PBEsol (partly with r2SCAN force constants) + T-matrix and Boltzmann transport run on IGZO (ZnInGaO4) [R3m, no. 160], antimony on the zinc site (Sb_Zn), modeled as ordered, spin-1/2 defects of charge +2 at 1 × 10²⁶ m⁻³, scattering by free carriers omitted (remark: the same calculation in r2SCAN missed its lab check on dopants that give free carriers; leaves out scattering by the defect's spin or reorientation; the real, disordered material conducts heat much less well) finished: average phonon-defect relaxation rate 1/τ at 0.5 THz, mass mismatch only = 0.0045 ns⁻¹, average phonon-defect relaxation rate 1/τ at 1 THz, mass mismatch only = 0.088 ns⁻¹, average phonon-defect relaxation rate 1/τ at 1.5 THz, mass mismatch only = 0.66 ns⁻¹, average phonon-defect relaxation rate 1/τ at 2 THz, mass mismatch only = 4.5 ns⁻¹, average phonon-defect relaxation rate 1/τ at 3 THz, mass mismatch only = 38 ns⁻¹, average phonon-defect relaxation rate 1/τ at 4 THz, mass mismatch only = 30 ns⁻¹